First-principles data

Q: What does r²SCAN give for an O atom (bonded to 3 In and 1 Zn; to 2 In and 2 Zn without the defect; 2.92 Å from the defect) at an O vacancy holding one H (charge -1; as H on metal; the missing O was bonded to 2 In, 1 Ga and 1 Zn; nearest metals In at 1.6 Å, In at 2.0 Å, Zn at 2.2 Å, Ga at 3.3 Å and Ga at 3.4 Å) in amorphous InGaZnO4 (remark: such values missed their lab check; a learned potential made the glass; metals trap two of the electrons, and in HSE06 such forms are almost never as stable as charge +1)?
A: The ¹⁷O quadrupolar coupling constant C_Q is -2.37 MHz and the EFG tensor asymmetry is 0.57.